Simulation summary

PET-OMAD-S (machine-learned potential) gives the (10-10) surface of hexagonal Pd2Ge [P-62m] (5.8 Å film) a surface energy σ of 1.5 J/m^2.